Q: What does r2SCAN+rVV10 give for DySbTe2Se (R-3m, No. 166)?
A: The density is 6.50 g/cm³.

Task: estimate the DFT (r2SCAN) result for the (30-31) surface of BaPd2Au3 (P6/mmm).
Answer: work function 3.94 eV